Computed values

HSE06 run on tetragonal Sc4Ru3Fe (I4/mmm), (100) surface plane, 4.5 Å slab finished: electron work function = 3.61 eV
PBEsol run on tetragonal SmScSi (I4/mmm), (100) surface plane, 8.5 Å slab finished: electron work function = 2.92 eV
HSE06 run on tetragonal MoRu3Al2 (P4/mmm), (101) surface plane, 8.5 Å slab finished: electron work function = 4.17 eV
PBEsol run on β-FeB (Pnma), (001) surface, 7.9 Å film finished: electron work function = 4.83 eV; vs experiment: FeB (Pnma): work function = 3.6 eV
HSE06 run on Ca2Pt2GaSn3 (Cm), (010) surface, 10.9 Å film finished: electron work function = 3.91 eV
r²SCAN run on tetragonal Sr2CoPtO6 (I4/m), (100) surface plane, 7.9 Å slab (remark: doubtful) finished: electron work function = 5.47 eV
vdW-DF-C09 run on rhombohedral CoPdNi5 (R3m), (11-20) surface plane, 6.3 Å slab finished: electron work function = 4.47 eV
rev-vdW-DF2 run on monoclinic NbWTe4 (Cm), atomically thin sheet, 2L finished: electron work function = 5.19 eV
MVS run on VPd3 (P63/mmc), (0001) surface, 4.4 Å film finished: electron work function = 4.83 eV
PBEsol run on CaVGe3 (P63/mmc), (10-10) surface, 10.6 Å film finished: electron work function = 4.10 eV
TASK run on tetragonal CrRh3 (I4/mmm), (100) surface plane, 3.7 Å slab (remark: doubtful) finished: electron work function = 3.99 eV
r2SCAN+rVV10 run on FeCoPtNi (I-4m2), (100) surface, 5.5 Å film finished: electron work function = 4.83 eV
optB86b-vdW run on rhombohedral RuRh2Pd (R-3m), (11-20) surface plane, 8.0 Å slab finished: electron work function = 4.78 eV
TM run on Hf2Ni4ZnIn, slab cut parallel to the (10-10) plane, thickness ≈ 7 Å, Pt substituted for the outermost Ni finished: electron work function = 4.51 eV
rVV10 run on ScMnSi, slab cut parallel to the (100) plane, film thickness ~8 Å, plane indexed on the ordered lattice finished: electron work function = 4.17 eV
PBEsol run on monoclinic Ir2CoGe4 (C2/m), (110) surface plane, 9.8 Å slab finished: electron work function = 4.74 eV
HISS run on tetragonal Ca4LaSe5 (I4/mmm), (110) surface plane, 8.9 Å slab finished: electron work function = 2.17 eV
r²SCAN run on hexagonal Zr2NiAsP (P63/mmc), (11-20) surface plane, 5.7 Å slab finished: electron work function = 4.12 eV
mBEEF run on orthorhombic MnFeGe (Pmmn), (010) surface plane, 7.5 Å slab finished: electron work function = 4.52 eV
LDA run on Ta5Mo2, slab cut parallel to the (001) plane, ~14 Å thick ({310} of the parent cubic lattice), outermost Ta replaced by V finished: electron work function = 3.57 eV
N12 run on Ti6CoCu (I4/mmm), (100) surface, 4.2 Å film finished: electron work function = 3.68 eV
HSEsol run on orthorhombic WInO4 (Cmmm), (010) surface plane, 14.1 Å slab finished: electron work function = 4.41 eV
HSE12s run on BaLa3, (11-20) film, about 11 Å thick, with Ca for the outermost Ba finished: electron work function = 2.90 eV
r2SCAN+SOC run on Zr2Rh2Au (P4/mbm), (100) surface, 11.0 Å film (remark: doubtful: the cells may differ in a second way, such as a distortion that only some of them made, so their differences needn't come from the stated change) finished: electron work function = 3.64 eV
PBEsol run on tetragonal BeZnSn2As4 (I-42m), (100) surface plane, 11.5 Å slab finished: electron work function = 4.40 eV
LDA run on CaIn2Ir4Ge4, slab cut parallel to the (001) plane, film thickness ~13 Å, plane indexed on the ordered lattice finished: electron work function = 4.97 eV
BLYP run on tetragonal MnIr4 (I4/m), (001) surface plane, 7.6 Å slab (remark: not the ground state) finished: electron work function = 4.59 eV
PBEsol run on rhombohedral CaSn2 (R-3m), (11-20) surface plane, 4.4 Å slab finished: electron work function = 3.43 eV
r²SCAN run on tetragonal CaIn2Ir4Sn4 (I-42m), (001) surface plane, 4.8 Å slab finished: electron work function = 4.63 eV
r²SCAN run on tetragonal Mo2IrCo (P4/mmm), (110) surface plane, 7.6 Å slab finished: electron work function = 4.57 eV
PBEsol run on tetragonal TiVMoCo (P4mm), (110) surface plane, 6.4 Å slab finished: electron work function = 4.51 eV
PBEsol run on LiFePb2O6, slab cut parallel to the (010) plane, about 8 Å thick, orientation given in the ordered crystal's axes, with zirconium in place of the outermost lead finished: electron work function = 5.00 eV